ordered SrCuGe₀.₅Si₀.₅ [P4mm] by optPBE-vdW -> calculated bandgap energy 0.00 eV
Ga₂S₅ [C2/m] by HSE06+D3(BJ) (remark: doubtful: it includes the strain energy of another functional's geometry) -> E_f -0.50 eV atom⁻¹
Zr₄N₃ [I4/mmm], neutral interstitial C atom, cell size N_atoms = 35 by DFT (PBEsol) -> mean density of states in a window of roughly ±0.4 eV centred on EF 0.404 states/eV per atom
Zn₅Au₆Mg [C2/m], neutral vacant Zn site (site 3 of 3), 24-atom supercell, referenced to the pure elements by hybrid DFT (HSE06) (remark: doubtful: it includes the strain energy of another functional's geometry) -> formation energy E_f 0.80 eV